Simulation summary

Task: estimate the r2SCAN+rVV10 result for Sr₄AsCl₅ [C2/m].
Answer: electron effective mass mn* (density of states) 1.4 m0, effective density of states for electrons at room temperature 4.2e+19 cm⁻³, E_CB2 − E_CB1 0.13 eV, hole effective mass mh* 1.3 m0, valence band DOS mass 4.0 m0 and NV (300 K) 2e+20 cm⁻³

Q: What does r2SCAN+rVV10 give for In₂Na₂Te₃S [C2]?
A: The electron effective mass mn* (density of states) is 0.24 m0, the effective density of states for electrons at room temperature is 3e+18 cm⁻³, the E_CB2 − E_CB1 is 0.92 eV, the hole effective mass mh* is 0.74 m0, the valence band DOS mass is 0.91 m0 and the NV (300 K) is 2.2e+19 cm⁻³.

Task: estimate the r²SCAN result for Mg3AlSb3 [Pnma].
Answer: electron effective mass mn* (density of states) 0.76 m0, effective density of states for electrons at room temperature 1.7e+19 cm⁻³, E_CB2 − E_CB1 0.00 eV, hole effective mass mh* 0.33 m0, valence band DOS mass 0.58 m0 and NV (300 K) 1.1e+19 cm⁻³

Task: estimate the r²SCAN result for Nb₂Ga₂Cu₃CaO₁₂ [Pn3̄].
Answer: electron effective mass mn* (density of states) 12 m0, effective density of states for electrons at room temperature 1.1e+21 cm⁻³, separation between the lowest conduction band and the next one of the same spin 0.00 eV, hole effective mass mh* 12 m0, valence band DOS mass 12 m0 and NV (300 K) 1e+21 cm⁻³

Q: What does r2SCAN+rVV10 give for C₂₂H₃₂N₆O₆ [P1̄]?
A: The electron effective mass mn* (density of states) is 11 m0, the effective density of states for electrons at room temperature is 8.9e+20 cm⁻³, the E_CB2 − E_CB1 is 0.00 eV, the hole effective mass mh* is 14 m0, the valence band DOS mass is 11 m0 and the NV (300 K) is 9e+20 cm⁻³.

Task: estimate the r2SCAN+rVV10 result for Pb₄SeCl₆ [Cm].
Answer: electron effective mass mn* (density of states) 0.49 m0, effective density of states for electrons at room temperature 8.6e+18 cm⁻³, E_CB2 − E_CB1 0.66 eV, hole effective mass mh* 2.8 m0, valence band DOS mass 6.0 m0 and NV (300 K) 3.7e+20 cm⁻³

Q: What does r²SCAN give for Ba2As6O11 [P-1]?
A: The electron effective mass mn* (density of states) is 5.0 m0, the effective density of states for electrons at room temperature is 2.8e+20 cm⁻³, the E_CB2 − E_CB1 is 0.18 eV, the hole effective mass mh* is 6.7 m0, the valence band DOS mass is 6.1 m0 and the NV (300 K) is 3.8e+20 cm⁻³.

Q: What does r2SCAN+rVV10 give for C14H32Cl8Fe2N4O6 [P-1]?
A: The electron effective mass mn* (density of states) is 27 m0, the effective density of states for electrons at room temperature is 3.5e+21 cm⁻³, the separation between the lowest conduction band and the next one of the same spin is 0.00 eV, the valence band DOS mass is 12 m0, the NV (300 K) is 1.1e+21 cm⁻³ and the valence-band separation Ev1 − Ev2 within the VBM spin channel is 0.00 eV.

Q: What does r2SCAN+U give for thallium nickel protactinium oxide (Tl₃Ni₂PaO₆) [C2/m]?
A: The electron effective mass mn* (density of states) is 1.2 m0, the effective density of states for electrons at room temperature is 3.4e+19 cm⁻³, the separation between the lowest conduction band and the next one of the same spin is 0.18 eV, the hole effective mass mh* is 1.7 m0, the valence band DOS mass is 2.8 m0 and the NV (300 K) is 1.2e+20 cm⁻³.

Task: estimate the r2SCAN+rVV10 result for C₁₃H₂₈N₂O₁₃ [P1].
Answer: electron effective mass mn* (density of states) 2.5 m0, effective density of states for electrons at room temperature 9.6e+19 cm⁻³, E_CB2 − E_CB1 0.26 eV, hole effective mass mh* 11 m0, valence band DOS mass 7.5 m0 and NV (300 K) 5.2e+20 cm⁻³

Q: What does r²SCAN give for barium bismuth tantalum oxide (Ba₂BiTaO₆) [C2/m]?
A: The electron effective mass mn* (density of states) is 0.60 m0, the effective density of states for electrons at room temperature is 1.2e+19 cm⁻³, the E_CB2 − E_CB1 is 0.28 eV, the hole effective mass mh* is 0.45 m0, the valence band DOS mass is 0.84 m0 and the NV (300 K) is 1.9e+19 cm⁻³.

Task: estimate the r2SCAN+rVV10 result for C₄H₆ClN₃O₅ [Pca2₁].
Answer: electron effective mass mn* (density of states) 7.8 m0, effective density of states for electrons at room temperature 5.4e+20 cm⁻³, E_CB2 − E_CB1 0.00 eV, hole effective mass mh* 16 m0, valence band DOS mass 16 m0 and NV (300 K) 1.6e+21 cm⁻³